DFT results

Crystal, Space group, System, Theory, net magnetization [μB per atom]
cubic Fe4ReY, #216, -, BEEF-vdW, 1.49
RaMnSeO6, P312, at 6 GPa, HSEsol, 0.33